amorphous Hf48Sr22La20Ba10 oxide / r²SCAN+rVV10 (remark: a learned potential made the glass) / Cahill–Pohl κ_min at 300 K: 0.71 W/m·K / Cahill minimum lattice thermal conductivity κ_min at high temperature: 0.76 W/m·K / longitudinal sound velocity v_l: 4.21 km/s / v_T: 2.17 km/s
amorphous Ge23Sb11Se42S24 / r²SCAN+rVV10 (remark: a learned potential made the glass; its conductivities tend to be high) / Cahill–Pohl κ_min at 300 K: 0.28 W/m·K / Cahill minimum lattice thermal conductivity κ_min at high temperature: 0.29 W/m·K / longitudinal sound velocity v_l: 2.34 km/s / v_T: 1.31 km/s
La0.61Al0.29Ba0.1O0.866N0.389 glass / r²SCAN+rVV10 (remark: a learned potential made the glass) / Cahill–Pohl κ_min at 300 K: 0.74 W/m·K / Cahill minimum lattice thermal conductivity κ_min at high temperature: 0.80 W/m·K / longitudinal sound velocity v_l: 4.62 km/s / v_T: 2.39 km/s
Si0.95Al0.05O0.79N0.79 glass / r²SCAN+rVV10 (remark: a learned potential made the glass) / Cahill–Pohl κ_min at 300 K: 1.4 W/m·K / Cahill minimum lattice thermal conductivity κ_min at high temperature: 1.9 W/m·K / longitudinal sound velocity v_l: 8.38 km/s / v_T: 4.91 km/s
amorphous Hf85Y15 oxide / r²SCAN+rVV10 (remark: a learned potential made the glass) / Cahill–Pohl κ_min at 300 K: 0.89 W/m·K / Cahill minimum lattice thermal conductivity κ_min at high temperature: 0.98 W/m·K / longitudinal sound velocity v_l: 4.70 km/s / v_T: 2.42 km/s
25.8In2O3-40.3SnO2-34ZnO glass (mol%) / r²SCAN+rVV10 (remark: a learned potential made the glass) / Cahill–Pohl κ_min at 300 K: 0.93 W/m·K / Cahill minimum lattice thermal conductivity κ_min at high temperature: 1.0 W/m·K / longitudinal sound velocity v_l: 5.02 km/s / v_T: 2.58 km/s
26.6Ta2O5-34.2TiO2-26.6ZrO2-12.7HfO2 glass (mol%) / r²SCAN+rVV10 (remark: a learned potential made the glass) / Cahill–Pohl κ_min at 300 K: 0.91 W/m·K / Cahill minimum lattice thermal conductivity κ_min at high temperature: 1.0 W/m·K / longitudinal sound velocity v_l: 4.75 km/s / v_T: 2.54 km/s
86.4ZrO2-13.6La2O3 glass (mol%) / r²SCAN+rVV10 (remark: a learned potential made the glass) / Cahill–Pohl κ_min at 300 K: 0.99 W/m·K / Cahill minimum lattice thermal conductivity κ_min at high temperature: 1.1 W/m·K / longitudinal sound velocity v_l: 5.58 km/s / v_T: 2.91 km/s
Si0.53Al0.47O1.177N0.392 glass / r²SCAN+rVV10 (remark: a learned potential made the glass) / Cahill–Pohl κ_min at 300 K: 1.4 W/m·K / Cahill minimum lattice thermal conductivity κ_min at high temperature: 1.8 W/m·K / longitudinal sound velocity v_l: 7.87 km/s / v_T: 4.45 km/s
amorphous Si49Al32P19 oxide / r²SCAN+rVV10 (remark: a learned potential made the glass) / Cahill–Pohl κ_min at 300 K: 1.0 W/m·K / Cahill minimum lattice thermal conductivity κ_min at high temperature: 1.2 W/m·K / longitudinal sound velocity v_l: 5.77 km/s / v_T: 3.39 km/s
amorphous Ge50Se31Te19 / r²SCAN+rVV10 (remark: a learned potential made the glass; its conductivities tend to be high) / Cahill–Pohl κ_min at 300 K: 0.35 W/m·K / Cahill minimum lattice thermal conductivity κ_min at high temperature: 0.36 W/m·K / longitudinal sound velocity v_l: 2.78 km/s / v_T: 1.54 km/s
amorphous Ge15As11Se55S19 / r²SCAN+rVV10 (remark: a learned potential made the glass; its conductivities tend to be high) / Cahill–Pohl κ_min at 300 K: 0.25 W/m·K / Cahill minimum lattice thermal conductivity κ_min at high temperature: 0.26 W/m·K / longitudinal sound velocity v_l: 2.13 km/s / v_T: 1.15 km/s